First-principles data

1. Cs2LaBiSe4 (P2/m): PBEsol+D3(BJ) atomic volume 32.6 Å³ per atom